First-principles data

Compound; Symmetry; Method; Calculated least direct gap [eV]; Calculated band gap with spin-orbit coupling [eV]
orthorhombic CaLaPH2; #63; DFT-HSE06; 1.11; 1.06